{"formula": "SnGe₃", "sg": "P3m1, trigonal", "xc": "PBE", "remark": "doubtful", "D(E) averaged from about 0.4 eV below to about 0.4 eV above EF [states/eV per atom]": 0.141}
{"formula": "TaNbC2", "sg": "R-3m", "case": "Mn substituting for Ta, 1 in 7", "xc": "r²SCAN", "D(E) averaged from about 0.4 eV below to about 0.4 eV above EF [states/eV per atom]": 0.344, "spin polarisation in the vicinity of the Fermi level [%]": 11.08, "cell spin magnetic moment [μ_B]": 3.768, "largest local magnetic moment (spin contribution) [μ_B]": 3.300}
{"formula": "Ti₃PtSi₄", "sg": "Pm, monoclinic", "case": "neutral Tiᵢ center, 32-atom cell", "xc": "PBEsol", "D(E) averaged from about 0.4 eV below to about 0.4 eV above EF [states/eV per atom]": 0.543}
{"formula": "ZrTiBr₃Cl₃", "sg": "P31m, trigonal", "case": "neutral V_Br center, 24-atom cell", "xc": "LDA", "D(E) averaged from about 0.4 eV below to about 0.4 eV above EF [states/eV per atom]": 0.495, "spin polarisation in the vicinity of the Fermi level [%]": 54.08, "cell spin magnetic moment [μ_B]": 2.049, "largest local magnetic moment (spin contribution) [μ_B]": 0.701}
{"formula": "fcc Pt", "case": "neutral Bᵢ center, 27-atom cell", "xc": "PBE", "remark": "doubtful", "D(E) averaged from about 0.4 eV below to about 0.4 eV above EF [states/eV per atom]": 1.402}
{"formula": "HfWO₄", "sg": "P1̄, triclinic", "xc": "r²SCAN", "D(E) averaged from about 0.4 eV below to about 0.4 eV above EF [states/eV per atom]": 0.443}
{"formula": "ZrMn₄Al₈", "sg": "I4/mmm, tetragonal", "xc": "r²SCAN", "D(E) averaged from about 0.4 eV below to about 0.4 eV above EF [states/eV per atom]": 0.534}
{"formula": "scheelite-type YCrO₄", "case": "La_Y center, 1 in 4", "xc": "PBE", "D(E) averaged from about 0.4 eV below to about 0.4 eV above EF [states/eV per atom]": 0.344, "spin polarisation in the vicinity of the Fermi level [%]": 98.59, "cell spin magnetic moment [μ_B]": 4, "largest local magnetic moment (spin contribution) [μ_B]": 0.780}